| Crystal | Case | Theory | Remark | Peak cross-section of the O K-edge absorption (1st of 3 peaks) [Mb] | Peak cross-section of the O K-edge absorption (2nd of 3 peaks) [Mb] | Peak cross-section of the O K-edge absorption (3rd of 3 peaks) [Mb] |
|---|---|---|---|---|---|---|
| amorphous gallium zinc oxide with an atomic Ga:Zn ratio of 5:1 | O atom (neighbours Ga at 1.89 Å (which has 5 O), Ga at 1.92 Å (5 O), Ga at 2.04 Å (5 O)), pristine, quenched model 7, 1 eV broadening, energies calibrated against the measured ZnO peak | LAK with a full core hole on r2SCAN geometries | not checked against measurements; a learned potential made the glass | 1.31 | 0.43 | 0.81 |